## LaAgO (space group P4/nmm)
r²SCAN results
closest La–O contact distance: 2.37 Å
minimum Ag–Ag interatomic distance: 3.04 Å

## tetragonal AlPTe₄ (space group P4̄2c, #112)
r2SCAN+rVV10 results
closest P–Te contact distance: 2.53 Å
closest Al–Te contact distance: 2.62 Å

## Sr2Pt4CuP3 (space group P-4m2)
r²SCAN results
closest Pt–P contact distance: 2.37 Å
closest Pt–Cu contact distance: 2.47 Å
closest Sr–Cu contact distance: 3.19 Å

## monoclinic Pt₄NbHf (space group C2/m, #12)
r²SCAN results
closest Nb–Pt contact distance: 2.75 Å
minimum Pt–Pt interatomic distance: 2.75 Å
closest Hf–Pt contact distance: 2.81 Å

## CaZnTi2O6 (space group C2/c)
r²SCAN results
closest Ti–O contact distance: 1.79 Å
closest Zn–O contact distance: 1.92 Å
closest Ca–O contact distance: 2.39 Å

## monoclinic PtCuF₆ (space group Cc, #9)
r²SCAN results
closest Cu–F contact distance: 1.89 Å
closest Pt–F contact distance: 1.92 Å

## tetragonal ZnAgCa₄ (space group P4/mmm, #123)
r²SCAN results
closest Ca–Zn contact distance: 3.17 Å
closest Ca–Ag contact distance: 3.18 Å

## orthorhombic Mn₃C (trimanganese carbide) (space group Cmcm, #63)
r²SCAN results
closest Mn–C contact distance: 2.06 Å

## orthorhombic La₆GeS₄ (space group Cmcm, #63)
r2SCAN+rVV10 results
closest La–S contact distance: 2.86 Å
closest La–Ge contact distance: 3.05 Å

## monoclinic W₂Ta (space group C2/m, #12)
r²SCAN results
minimum W–W interatomic distance: 2.73 Å
closest Ta–W contact distance: 2.78 Å

## hexagonal Mo₃Hf₂Si (space group P6₃/mmc, #194)
r²SCAN results
minimum Mo–Mo interatomic distance: 2.56 Å
closest Mo–Si contact distance: 2.65 Å
closest Hf–Mo contact distance: 3.07 Å

## tetragonal ZnNi₃Mn₂ (space group P4/mmm, #123)
r²SCAN results
closest Ni–Zn contact distance: 2.49 Å
closest Mn–Ni contact distance: 2.50 Å

## monoclinic C₁₄H₉ClN₂O₂ (space group P2₁, #4)
r2SCAN+rVV10 results
closest H–O contact distance: 0.99 Å
closest C–H contact distance: 1.08 Å
closest C–N contact distance: 1.31 Å
closest C–O contact distance: 1.34 Å
minimum C–C interatomic distance: 1.38 Å
closest C–Cl contact distance: 1.73 Å

## triclinic C₁₅H₁₃KN₂OS₂ (space group P1̄, #2)
r2SCAN+rVV10 results
closest C–H contact distance: 1.08 Å
closest C–N contact distance: 1.32 Å
closest C–O contact distance: 1.35 Å
minimum C–C interatomic distance: 1.36 Å
closest C–S contact distance: 1.69 Å
closest K–O contact distance: 2.82 Å

## triclinic LaCaBaSbO₆ (space group P1̄, #2)
r²SCAN results
closest Sb–O contact distance: 1.98 Å
closest La–O contact distance: 2.33 Å
closest Ca–O contact distance: 2.38 Å
closest Ba–O contact distance: 2.64 Å

## triclinic CuMoO₄ (copper molybdate) (space group P1̄, #2)
r²SCAN results
closest Mo–O contact distance: 1.70 Å
closest Cu–O contact distance: 1.89 Å